Simulation summary

* L10 PdMn in P4/mmm: LDA (remark: not the ground state; doubtful) density of states within about 0.2 eV of the Fermi level 0.543 states/eV per atom
* Cu2FeSnS4 in Fmm2, +0.5% uniaxial strain along [100]: PBEsol lattice constant a 7.641 Å, lattice constant b 7.611 Å, lattice constant c 10.48 Å, density 4.684 g/cm³, mean distance to the nearest neighbour 2.280 Å, shortest distance from Fe to its first shell of neighbours 2.244 Å [experiment: unstrained Cu2FeSnS4 (stannite, I-42m): density = 4.4 g/cm³]